{"formula": "AlN(10-10) with adsorbed NH2 (one per top Al) and H (one per top N)", "case": "reaction N-H* + N-Ga(NH2)2* → (N)2Ga(NH2)* + NH3 (condensation; following N-H* + GaMe3 → N-GaMe2* + CH4 and then N-GaMe2* + NH3 → N-GaMe(NH2)* + CH4 and then N-GaMe(NH2)* + NH3 → N-Ga(NH2)2* + CH4; the grafted Ga is bonded to one N and one NH2 of the surface), 0.93 nm² simulation cell", "xc": "rev-vdW-DF2//r2SCAN+rVV10", "remark": "not checked against measurements", "E_rxn to fully separated products [eV]": 1.77, "E_rxn to the isolated products, best site sampled [eV]": 1.38, "reaction energy ΔE before by-product desorption, products adsorbed [eV]": 0.41, "product desorption energy [eV]": 1.36}